First-principles data

r2SCAN+rVV10 predicts that monoclinic Tc2O3Cl4 (#12) has a formation enthalpy of -1.25 eV per atom.

r2SCAN+rVV10 predicts that SrYAgSe3 (Pnma) has an E(VB) − E(VB−1) of 0.00 eV.

DFT-r2SCAN gives tetragonal CoPt2Zn (#139) a net spin moment of 0.59 μB/atom.

DFT-r2SCAN predicts that rhombohedral Ni3In2Te2 (#166) has an unscreened free-electron (Drude) plasma energy of 3.41 eV, a smallest principal value of unscreened ħω_p of 2.89 eV, a lowest-energy plasmon of 14.78 eV, a total solar absorptance of an opaque surface of 47 %, a visible transmittance T_vis at a film thickness of 10 nm of 24 % and an energy width ΔE of the hyperbolic window of 0.00 eV.

DFT-r2SCAN gives tetragonal Zr4NbPd3 (#123) a number of electrons in occupied 4d states per Zr atom of 3.0, a centroid of the occupied Zr 4d PDOS (E_F = 0) of -2.07 eV, a number of electrons in occupied 4d states per Nb atom of 4.4, a centroid of the occupied Nb 4d PDOS (E_F = 0) of -1.29 eV, a number of electrons in occupied 4d states per Pd atom of 9.2 and a centroid of the occupied Pd 4d PDOS (E_F = 0) of -3.88 eV.

DFT-r2SCAN gives orthorhombic YNiCu2Zn (#44) a formation enthalpy of -0.23 eV per atom.

DFT-r2SCAN gives orthorhombic ordered Zr0.5Ti0.5Ga (#47) an average interband dielectric loss factor ε″ over the 800–2500 nm band of 29.

r2SCAN+rVV10 predicts that triclinic C5H13KN2O9P2 (#2) has an energy above the hull (EAH) of 177 meV per atom, an E_coh of 4.48 eV per atom and a calculated density of 1.92 g/cm3.